Calculated properties

According to DFT-r2SCAN, a Zr dopant on a Nb site (ZrNb) (site 4 of 6) in Nb₆AsP₅ (space group Cm) (1 out of 18) (remark: doubtful: it includes the strain energy of another functional's geometry) has a substitution energy of -0.38 eV. According to SevenNet-l3i5 (machine-learned potential), a Ta dopant on a Hf site (TaHf) in hafnium oxide (HfO₂) (space group P4₂/nmc) (1 out of 8) has a substitution energy of 2.89 eV. According to DFT-PBE, an As dopant on a S site (AsS) (site 3 of 3) in W₂S₃Se (space group P6̄m2) (1 out of 18) (remark: doubtful: it includes the strain energy of another functional's geometry) has a substitution energy of 2.09 eV. According to DFT (LDA), Pb substituting for Ga in GaAl (space group R-3m) (1 in 25) (remark: doubtful: it includes the strain energy of another functional's geometry) has a substitution energy of 0.89 eV. At the DFT-r2SCAN level, Co substituting for Ir (site 1 of 2) in HfTiIr2Si4 (space group Pm) (1 in 8) (remark: doubtful: it includes the strain energy of another functional's geometry) shows a substitution energy of 1.05 eV. At the r2SCAN+D3(BJ) level, an As dopant on a Se site (AsSe) in SiSeS (space group Pban) (1 out of 16) (remark: doubtful: it includes the strain energy of another functional's geometry) shows a substitution energy of 1.68 eV. At the DFT-PBEsol level, a Ge dopant on an In site (GeIn) (site 3 of 3) in indium gallium aluminum nitride (In₃Ga₂AlN₆) (space group P3m1) (1 out of 9) shows a substitution energy of -0.62 eV. At the optB88-vdW level, an As dopant on a S site (AsS) (next to 2 Sn and 1 Ta) in TaSnS₂Se₂ (space group Pm) (1 out of 8) (remark: doubtful: it includes the strain energy of another functional's geometry) shows a substitution energy of 1.52 eV. According to WC, Se substituting for P in zinc-blende GaP (space group F-43m) (1 in 16) (remark: doubtful: it includes the strain energy of another functional's geometry) has a substitution energy of 0.81 eV. At the SCAN level, a Ta dopant on a Mo site (TaMo) in WMoS₂Te₂ (space group P6̄m2) (1 out of 4) (remark: doubtful: it includes the strain energy of another functional's geometry) shows a substitution energy of -1.43 eV. According to DFT-PBE, Al substituting for Sn (site 1 of 3) in Sn3SiGe4 (space group Cm) (1 in 12) has a substitution energy of 0.02 eV. According to DFT (LDA), Bi substituting for Zr in ZrGe2SiO8 (space group C2/m) (1 in 4) has a substitution energy of 8.45 eV.